First-principles data

Calculations on triclinic KCaI2Br [No. 1] with HSE06 hybrid DFT yield an energy of formation of -1.91 eV per atom.
Calculations on monoclinic Y2In2Se5S [No. 8] with optB88-vdW yield an energy of formation of -1.28 eV per atom.
In experiments on Al3Ni2 (P-3m1), the formation enthalpy is -282.4 kJ/mol (hexagonal, 298 K). With TM, we obtain for delta-Al3Ni2 [P-3m1] an energy of formation of -0.56 eV per atom.
Calculations on orthorhombic La2Y2O4TeSe [No. 38] with r2SCAN meta-GGA yield an energy of formation of -3.31 eV per atom.
Calculations on NaInTe2 [R-3m] with r2SCAN+D3(BJ) (remark: doubtful: it includes the strain energy of another functional's geometry) yield an energy of formation of -0.71 eV per atom.
With BEEF-vdW, we obtain for monoclinic Sn2Se5 [No. 12] an energy of formation of -0.15 eV per atom.
With PET-MAD-S 1.6 (machine-learned potential), we obtain for orthorhombic PbCd3Se2Te2 [No. 38] an energy of formation of -0.60 eV per atom.
With AM05, we obtain for tetragonal BaPt2As2 [No. 139] an energy of formation of -0.74 eV per atom.